Calculated properties

r2SCAN gives an In atom (bonded to 5 O; to 4 O without the defect; 2.64 Å from the defect) at interstitial H (charge +1; as a hydroxyl; nearest metals In at 2.6 Å, In at 2.7 Å, In at 3.1 Å, In at 3.3 Å and In at 3.4 Å) in In2O3 with an amorphous structure (remark: not checked against measurements; a learned potential made the glass; includes a lasting rearrangement of the glass; without the cell's charged background, about 0.2 eV higher per unit of positive charge; with the core hole its sign may differ) an initial-state In 1s binding-energy shift (relative to its element's mean in the defect-free film) of 0.15 eV and an initial-state In 1s binding-energy shift (relative to the same atom without the defect) of 0.09 eV.

r2SCAN gives interstitial Ge at the 90° Shockley partial in Si in Fd-3m (Burgers vector 1/6⟨112⟩, line along ⟨110⟩, glide plane (111), core structure: glide set, with the single-period reconstruction, one defect per 15.4 Å of line) (remark: this method missed its lab check; the clean core has a lower form, which was corrected for) a binding energy to the dislocation (positive if they attract, Fermi level at mid-gap, charge 0 at the core and +2 in the bulk) of 2.12 eV, a binding energy to the dislocation (positive if they attract, charge 0) of 2.18 eV and a binding energy to the dislocation (positive if they attract, charge -1) of 2.47 eV.

PBEsol on r2SCAN geometries gives the recoil ejection of O from the surface of fluorinated m-ZrO2(-111) (18.0 F/nm²) (O bound to the surface by 3 O-Zr bonds and 1.89 Å lower than the top atom of the slab, kicked 50° off the outward normal along a random unobstructed azimuth, 1.33 nm² lateral cell, 0 K) (remark: not checked against measurements) a frozen-atom removal energy (to take neutral O far away with every atom frozen) of 9.85 eV.

ωB97X-D3(BJ) gives the gas-phase ligand exchange Rh(Me-amd)(CO)2 + GeH4 → RhH(CO)2 + GeH3N(C(CH3)(NCH3))(CH3) (Me-amd: N,N'-dimethylacetamidinate) a Rh-H distance (new bond in the first product) of 1.52 Å, a Rh-H Mayer bond order (new bond in the first product) of 0.92, a Hirshfeld charge on the Rh in the first product of 0.08 e, a Ge-N distance (new bond in the second product) of 1.87 Å, a Ge-N Mayer bond order (new bond in the second product) of 1.03 and a Hirshfeld charge on the Ge in the second product of 0.33 e.

r2SCAN+rVV10 gives the etch step SOCl2(g) → Cl (on 1 Ge) + SOCl (on 1 Ge and 1 O) (SOCl2 breaking its S-Cl bond) on pristine (110) facet of rutile-phase GeO2 (in-plane cell area of 1.07 nm²) (remark: not checked against measurements; sensitive to the slab's thickness) an adsorption energy before reaction (negative if bound) of -1.10 eV and a reaction energy (from the separated reactants to the product) of -1.74 eV.

r2SCAN gives a nearest-neighbor V(In)–N(P) pair in zinc-blende indium(III) phosphide in F-43m (net charge -3 e) a Bader charge of In (mean over 3 atoms 2.8 Å from the defect's centre) of 1.00 e, a Bader charge of P (mean over 3 atoms 3.0 Å from the defect's centre) of -0.66 e, a Bader charge of In (mean over 6 atoms 4.3 Å from the defect's centre) of 0.78 e and a Bader charge of P (mean over 3 atoms 5.1 Å from the defect's centre) of -0.84 e.

r2SCAN+rVV10//rev-vdW-DF2 gives adsorbed CHOH on Rh(111) (cyclopentadienyl precoverage 1.9 nm⁻²) (A = 1.57 nm²) (remark: the same calculation in rev-vdW-DF2 missed its lab check on clean surfaces; the slab's lower magnetic state isn't used) a formation energy (against CH4(g), H2O(g) and H2(g)) of 1.31 eV.

RPBE predicts that dangling bond on a germanium atom with two Ge and one O nearest neighbors, in the vicinity of the HfO2/Ge(001) interface (0.4 Å into the Ge from interface 2, the lower (001) face of Ge against HfO2, total charge 0, reaction: Ge-H → bare Ge + H on a nearby anion) (remark: one path at one site in one model; not checked against measurements) has a forward barrier of 0.05 eV, a reverse barrier of 1.02 eV and a reaction energy (final less initial state) of -0.96 eV.

HSE06 predicts that the point defect Cr(Si) in 3C-carborundum in F-43m (total magnetic moment 1 μB for q = +1 and 2 μB for q = 0) (remark: such values missed their lab check) has a relaxation energy (charge +1, from the geometry of charge 0) of 0.33 eV, a Huang Rhys factor (charge +1, from the geometry of charge 0) of 3.8, an effective phonon energy (charge +1, along the +1/0 configuration coordinate) of 81 meV, a relaxation energy (charge 0, from the geometry of charge +1) of 0.35 eV, a Huang Rhys factor (charge 0, from the geometry of charge +1) of 4.0 and an effective phonon energy (charge 0, along the +1/0 configuration coordinate) of 81 meV.

rev-vdW-DF2 gives the TiCl4 adsorbate on the Al termination of Al3Ti(110) with an existing CH3CH(CH2)CH3 adlayer (3.6 CH3CH(CH2)CH3 nm⁻²) (A = 1.4 nm²) a longest Ti-Cl bond length within the adsorbate of 2.22 Å.

r2SCAN+rVV10 predicts that P21/c ZrO2 co-doped with 6.25% Sc on the cation sublattice and 3.12% H on the anion sublattice (no applied stress, one SQS realization with cell contents Zr30Sc2O62H2) (remark: not checked against measurements) has a shortest edge of the pseudocubic cell of 5.137 Å, a middle edge of the pseudocubic cell of 5.208 Å and a longest edge of the pseudocubic cell of 5.303 Å.

PBEsol gives aluminium nitride (AlN) in F-43m (shear plane (111), shear direction [11-2], remaining stresses zero) (remark: the same calculation in r2SCAN missed its lab check) an ideal shear strength (first peak of the true stress) of 10.5 GPa.

rev-vdW-DF2 predicts that the cleavage of CH3CH(CH3)NC(CH2)NC(CH3)CH3* into CH3CH(CH3)NC(CH2)NC(CH2)CH3* and H* on Al/Cu-terminated η2-CuAl(001) (setting with b shortest and a longest) (remark: the barrier may be far too high, as the path may not begin at the reactant's lowest pose) has a C-H distance in the transition state (breaking bond) of 1.61 Å, a magnitude of the transition state's imaginary frequency (rigid slab) of 756 cm-1, a net Bader charge on the adsorbate in the transition state of -2.04 e and a zero-point correction to the forward barrier of -0.15 eV.

RPBE on r2SCAN geometries predicts that an Cu atom inserted into amorphous W4N (largest interstitial voids as initial sites, relaxed, arithmetic mean over sites) (remark: the same calculation in r2SCAN missed its lab check; a learned potential made the glass; an estimate, as the glass settled further at some sites; single hops understate the barrier to diffusion) has a solution energy at the easiest hop's saddle (against bulk Cu) of 2.75 eV.

RPBE gives tantalum trialuminide (TaAl3) in I4/mmm (D022 structure, uniaxial tension along [001] at a constant hydrostatic tension of 2 GPa, all other stress components relaxed, stress and strain measured from the hydrostatic state) (remark: past the first instability in r2SCAN) a true tensile stress (at 15% tensile strain) of 23.3 GPa, a true tensile stress (at 17.5% tensile strain) of 24.7 GPa, a true tensile stress (at 20% tensile strain) of 25.6 GPa, a true tensile stress (at 22.5% tensile strain) of 26.0 GPa, a true tensile stress (at 25% tensile strain) of 25.9 GPa and a true tensile stress (at 27.5% tensile strain) of 25.5 GPa.

HSE06 predicts that interstitial H in amorphous In-Ga-Sn oxide (In:Ga:Sn = 1:1:1) (mean over sites, Fermi level at the conduction band minimum, against ½H2) (remark: a learned potential made the glass; not checked against measurements; some of its traps are shallow in r2SCAN, and may ionise in a larger cell) has a formation energy (charge -1) of 0.24 eV.

HSE06 gives near-interface Ti_Si in SiO2/4H-SiC (polar faces) (1.3 Å into the amorphous SiO2 from interface 2, the C face, (000-1), of 4H-SiC against SiO2, at a site bonded to 1 C + 3 O, Fermi level at the VBM of 4H-SiC, against hcp Ti and Si) (remark: one site in one model; a hybrid's energy for a metal is a doubtful reference; not checked against measurements) a formation energy (charge 0) of 0.44 eV and a formation energy (charge -1) of 3.95 eV.

HSE06 predicts that a nearest-neighbor O(C)–O(C) pair in carbon (C) in Fd-3m (charge +1, spin 1/2, about Cs symmetry, nucleus: O with 3 C at 1.50 to 1.53 Å, part of the defect, 2.99 Å from the atom with the most spin) has a principal ¹⁷O hyperfine value (smallest in size) of -12.5 MHz, a principal ¹⁷O hyperfine value (middle in size) of -12.5 MHz, a principal ¹⁷O hyperfine value (largest in size) of -13.8 MHz and a core-polarization part of the isotropic ¹⁷O hyperfine coupling of -0.31 MHz.

harmonic transition-state theory on rev-vdW-DF2 gives the reaction Si2Cl6* → SiCl2SiCl3* + Cl* on Si-terminated C54-TiSi2(111) precovered with 3.3 (Cp) per nm² (A = 1.82 nm²) (remark: this method missed its lab check on clean surfaces' barriers; the barrier may be too high, as the path starts above the reactants' lowest state; the barrier may be too low, as DFT didn't follow the whole path; may be too fast, as any rise to the separated fragments isn't counted) a log10 of the forward rate constant in s⁻¹ (200 °C) of -1.6, a log10 of the forward rate constant in s⁻¹ (300 °C) of 1.0, a log10 of the forward rate constant in s⁻¹ (400 °C) of 2.8 and a log10 of the reaction probability per collision from the gas (300 °C, if the layer doesn't block it) of -11.5.

LDA gives (Zn, Ti)-codoped w-GaN with Zn on 16.7% and Ti on 16.7% of cation sites ((0001) film, 0% biaxial strain, Ga32Zn8Ti8N48 SQS cell, homogeneous polarization switching via the h-BN-like structure) (remark: the same calculation in r2SCAN+rVV10 missed its lab check; real films switch at far lower fields) an intrinsic coercive field from the path's steepest slope (forward) of 32.2 MV/cm and an intrinsic coercive field from the path's steepest slope (backward) of 31.9 MV/cm.

HISS gives O at an interstitial site in amorphous In-Ga oxide (In:Ga = 2:1 at. ratio) (at a site where it sits at charge 0 as a peroxide ion, one O bonded to In at 2.18, 2.23 and 2.26 Å, the other O to In at 2.17, 2.43 and 2.56 Å) (remark: a learned potential made the glass; not checked against measurements, and a related check on crystals missed; a single hole may be bound too weakly; one site in one model; a lower form of another sort isn't counted) a transition level below conduction band (-1/-2) of 2.23 eV and a transition level above valence band (-1/-2) of 1.28 eV.

PBEsol on HSE06 geometries predicts that a nearest-neighbor Ta(Hf)–Sr(Hf) pair in monoclinic hafnium dioxide in P21/c (charge -2, spin 1/2, about C1 symmetry, nucleus: O with 1 Hf at 1.98 Å, 1 Ta at 2.00 Å and 1 Sr at 2.43 Å, 2.0 Å from the atom with the most spin) (remark: the sign means little, as η is near 1) has a quadrupole coupling eQVzz/h of ¹⁷O of -1.71 MHz.

a mean-field microkinetic model on optB88-vdW//rev-vdW-DF2 (worse than guessing on published processes) predicts that thermal ALD of CuAl2 on Al/Cu-terminated θ-CuAl2(101) from Cu(hfac)(vtms), then Al(CH3)2Cl, then H2 (doses: 10 Pa for 2 s then 100 Pa for 10 s then 100 Pa for 10 s, with 5 s purges, hfac: hexafluoroacetylacetonate, vtms: vinyltrimethylsilane, SiC5H12) (remark: this model missed its lab check; the precursor already loosens a ligand as it lands; the model has no sink for the precursor's carbon, so any that stays limits growth; some by-products' volatility is assumed; saturation is unsure, as dense layers rebuild the surface; no growth of CuAl2, with solid Al2O3 favoured; that may be false, as this functional puts deposition too far uphill; the amount may depend on the film's assumed reach; not yet steady) has a net Al growth per cycle (400 °C) of 0.0081 atoms/nm² and a net Cu growth per cycle (400 °C) of 0.022 atoms/nm².

r2SCAN-D4/SMD//B3LYP-D4 gives the aqueous cleavage of the Si-N bond of SiF3-NHSiH3 (a cluster model of silicon nitride) by HF2⁻ (6 further explicit waters, etchant at 1 mol/L, associative path) (remark: this method missed its lab check) a Gibbs energy of the reactant complex relative to the separated reactants (25 °C) of 29.5 kJ/mol, a Gibbs energy of the first intermediate relative to the separated reactants (adduct, 25 °C) of 2.3 kJ/mol, a Gibbs energy of the second transition state relative to the separated reactants (4 H transfers, 25 °C) of 0.2 kJ/mol, a Gibbs energy of the second intermediate relative to the separated reactants (adduct, 25 °C) of -5.2 kJ/mol, a Gibbs energy of the third transition state relative to the separated reactants (2 H transfers, 25 °C) of 0.9 kJ/mol and a Gibbs energy of the third intermediate relative to the separated reactants (adduct, 25 °C) of -7.5 kJ/mol.

BEEF-vdW on rev-vdW-DF2 geometries gives an ordered monolayer of the alcohol C8H18O (R-OH → RO* + ½ H2, R = octyl) on bare Cu(100) (remark: not checked against measurements; a small difference, which magnifies errors) a reaction energy per added molecule (on going from 3.94 to 4.51 per nm², negative if favourable) of -0.5 eV and a reaction energy per added molecule (on going from 4.51 to 5.26 per nm², negative if favourable) of 0.6 eV.

r2SCAN+rVV10//rev-vdW-DF2 predicts that Ir(acac)(CO)2* → Ir(CH3C(O)CC(CH3)O)(CO)2* + H* on Ir(111) with an Al precoverage of 11.2 per nm² (1.61 nm² cell, acac: acetylacetonate) (remark: the same calculation in rev-vdW-DF2 missed its lab check on clean surfaces' barriers; the surface itself rearranges; a bond is so stretched that an adsorbate may be little more than its pieces; the layer rearranges into a higher form than its reference, and a lower one may exist; it may split as it lands; the barrier may be far too high, as the path may not begin at the reactant's lowest pose; the search may have missed a lower arrangement of the layer; the barrier may be too low, as DFT didn't follow the whole path) has an activation barrier from the adsorbed reactant of 1.33 eV.

rev-vdW-DF2 gives the decomposition of surface-bound CNC(CH3)NC to surface-bound CNC(CH2)NC and hydrogen adatom on Ni(111) a C-H distance in the transition state (breaking bond) of 1.83 Å, a magnitude of the transition state's imaginary frequency (rigid slab) of 422 cm-1, a net Bader charge on the adsorbate in the transition state of -0.82 e and a zero-point correction to the forward barrier of -0.21 eV.

HSE06 on r2SCAN geometries predicts that the metal atom (of those within 4 Å) whose 1s level changes most at interstitial H (charge +1) in amorphous In-Ga-Zn-O (In:Ga:Zn = 1:1:2) (remark: such values missed their lab check; a learned potential made the glass; some sites include a lasting rearrangement of the glass) has a size of the quadrupole coupling C_Q of ⁷¹Ga (highest of 11 sites where that is Ga) of 28.9 MHz and a scatter (1σ) of the size of the quadrupole coupling C_Q of ⁷¹Ga (over 11 sites where that is Ga) of 6.4 MHz.

r2SCAN gives Ti-doped 4H-SiC (P6₃mc, 3.0×10²¹ cm⁻³, 6.25% of C sites substituted) (ordered array of neutral impurities on quasi-cubic (k) sites, 4 nearest-neighbor Si, pure host's r2SCAN lattice, local symmetry C1h, spin-orbit coupling neglected) (remark: not checked against measurements; the structure may be peculiar to so small a cell) a shift of the valence band edge on doping (aligned at the host's cores) of -0.270 eV, a spectral weight kept by the valence band edge of 72 % and a share of the valence band edge on Ti of 2.6 %.

PBE0-D3(BJ)/SMD//B3LYP-D4 predicts that the reaction in water of the H2F3⁻ anion with the silicon nitride model compound Si(NH2)F2-NHSiH3 to break the Si–N bond (3 additional explicit water molecules, 1 M etchant, associative pathway, not the lowest path found) (remark: this method missed its lab check; rough, as a constrained structure stands in for a saddle; ωB97M-V's Si-N barriers are far below those from measured etch rates) has a Gibbs energy barrier at 25 °C (largest rise from the reactants or any minimum reached first) of 47.4 kJ/mol.

HSE06 (relaxed in HSE06) + transition-state theory with r2SCAN prefactors predicts that vacant O site in amorphous In–Ga–Zn oxide (In:Ga:Zn = 4:2:3) (simulation cell of 168 atoms, sample ID 1) (remark: a learned potential made the glass; not checked against measurements) has a log10 of the diffusivity's Arrhenius prefactor in cm²/s (charge +2, 100 to 400 °C) of -0.2.

transition-state theory on RPBE//r2SCAN+rVV10 predicts that the reaction GaCH3(g) + NH2* → NH(GaH(CH3))* (insertion in a surface bond) at a surface In atom on H/InN(0001), with the reaction site excluded from the H coverage (three out of four top-layer atoms carry H, as does an In next to the site, 1.30 nm² simulation cell) (remark: not checked against measurements; its electronic state is in doubt; the path was followed in a higher electronic state; the surface has already gained unpaired spins; the surface rearranged as it relaxed) has a log10 of the rate constant of crossing the barrier in s⁻¹ (from the adsorbed state, 400 °C) of 3.7, a log10 of the rate constant of crossing the barrier in s⁻¹ (from the adsorbed state, 550 °C) of 5.5 and a log10 of the rate constant of crossing the barrier in s⁻¹ (from the adsorbed state, 700 °C) of 6.8.